{"formula": "Ir2Si3", "sg": "P63/mmc, #194", "xc": "r2SCAN", "elastic stiffness constant C11 [GPa]": 263, "elastic stiffness constant C12 [GPa]": 214, "elastic stiffness constant C13 [GPa]": 121, "elastic stiffness constant C33 [GPa]": 460, "elastic stiffness constant C44 [GPa]": 97.7}
{"formula": "BiCuNpO6", "sg": "P-31c, #163", "xc": "r2SCAN", "magnitude of ms(Cu) with SOC [Bohr magnetons]": 0.93, "magnitude of ms(Np) with SOC [Bohr magnetons]": 1.01, "magnitude of ms(O) with SOC [Bohr magnetons]": 0.18}
{"formula": "CaMnOSe", "sg": "Pca21, #29", "xc": "r2SCAN", "mean Bader atomic volume of calcium [Å3]": 13.4, "mean Bader atomic volume of manganese [Å3]": 13.1, "mean Bader atomic volume of oxygen [Å3]": 15.4, "mean Bader atomic volume of selenium [Å3]": 36.8}
{"formula": "AgLa3Zn8", "sg": "R3m, #160", "xc": "r2SCAN", "real part of the dielectric constant at a wavelength of 633 nm": -12, "optical dielectric constant (imaginary part, 633 nm)": 23}
{"formula": "CuGe2MgO6", "sg": "C2/c, #15", "xc": "r²SCAN+U", "2p orbital population per O atom (occupied states)": 5.1, "occupied O 2p band center relative to the valence band maximum [eV]": -2.82}
{"formula": "FeGa5Hf", "sg": "P4/mmm, #123", "xc": "r2SCAN", "magnetic moment [μB/atom]": 0.00}
{"formula": "Tl2MnNpTe4", "sg": "P2/m", "xc": "r²SCAN+rVV10", "ρλ along the worst axis [×10⁻¹⁶ Ω m²]": 344, "transport spin polarization Pt [%]": 60}
{"formula": "I8NW2", "sg": "P-1, #2", "xc": "r²SCAN+U+rVV10", "electric field gradient Vzz at W [×10²¹ V/m²]": -17.6, "asymmetry parameter of the electric field gradient at W": 0.05, "electric field gradient Vzz at N [×10²¹ V/m²]": -4.79, "asymmetry parameter of the electric field gradient at N": 0.37, "magnitude of the N quadrupole coupling constant [MHz]": 2.37, "highest-frequency N NQR line [MHz]": 1.99}
{"formula": "Nd4O22Si4V5", "sg": "P-1, #2", "xc": "r²SCAN+U", "remark": "4f levels left out", "E_hull [meV per atom]": 0.0, "crystallographic density Dx [g/cm^3]": 5.28, "net magnetisation without the 4f contribution [μB per formula unit]": 9}
{"formula": "RhGa3", "sg": "Cmcm", "xc": "r2SCAN", "unscreened Drude plasma energy [eV]": 4.40, "minimum unscreened plasma energy over polarizations [eV]": 3.69, "energy of the lowest-lying plasmon [eV]": 15.41, "solar absorptance at zero transmittance [%]": 45, "visible transmittance T_vis at a film thickness of 10 nm [%]": 21, "bandwidth of hyperbolic dispersion [eV]": 0.00}
{"formula": "Eu3HgO", "sg": "Pm-3m, #221", "xc": "r²SCAN+rVV10", "absorptive part of the interband relative permittivity at 0.5 eV": 36, "absorptive part of the interband relative permittivity at 0.75 eV": 41, "absorptive part of the interband relative permittivity at 1 eV": 17, "absorptive part of the interband relative permittivity at 1.25 eV": 14, "absorptive part of the interband relative permittivity at 1.5 eV": 11, "absorptive part of the interband relative permittivity at 2 eV": 10}
{"formula": "Au5Sb", "sg": "C2/m, #12", "xc": "r2SCAN", "plasma energy ħω_p [eV]": 5.95, "root mean square (RMS) electron velocity on the Fermi surface [×10⁵ m/s]": 9.45, "interconnect figure of merit ρλ [×10⁻¹⁶ Ω m²]": 13.7, "min. plasma freq. [eV]": 5.61, "ħω_p (max) [eV]": 6.34, "product of resistivity and electron mean free path along the most favourable axis [×10⁻¹⁶ Ω m²]": 12.5}